Computed values

1. ordered Hf0.5Zr0.5N [R-3m]: DFT (r2SCAN) calculated electronic band gap 0.00 eV
2. Cd2WVN4 [P-6m2]: DFT (LDA) near-Fermi-level density of states (DOS, window half-width ≈ 0.2 eV) 0.382 states/eV per atom, DOS spin polarization near EF -27.60 %, max. atomic spin moment ms 0.231 Bohr magnetons